## Ge at the Mo Σ3 (111) symmetric tilt GB with [1-10] tilt axis (bcc), one solute atom per 0.69 nm²
RPBE results
remark: only its sign in r2SCAN was checked against measurements
Rice-Wang embrittlement energy per solute atom, signed negative for embrittlers and positive for cohesion enhancers, solute not redistributed after cleavage: -0.17 eV

## copper at the coincidence-lattice interface of molybdenum (110) with the (0001) face of β-phase Si3N4, one solute atom per 1.05 nm², matched at 15:2 surface cells, rotated by 19.5°, Si3N4 strained by 3.6% and 1.5%
RPBE results
remark: the same calculation in r2SCAN missed its lab check; an idealized interface, with no sites tried inside the Si3N4; the fracture surfaces are metastable
free-surface minus interface segregation energy per solute atom (Rice-Wang, negative = embrittling), with the solute on the Mo fracture surface: 0.26 eV